First-principles data

With r2SCAN+rVV10, we obtain for a full inhibitor layer of octylphosphonic acid (bound by OctPO3H2 → PC8H18O3* + ½ H2) on bare Cu(111) (1.48 nm² cell, 5.4 molecules per nm²) a mean length of the O-Cu bonds to the surface of 2.08 Å, a mean Bader charge of a molecule's largest adsorbed fragment of -0.68 e and a change in the cell's dipole moment from the uninhibited surface (positive if its positive end points outward) of 0.98 e Å.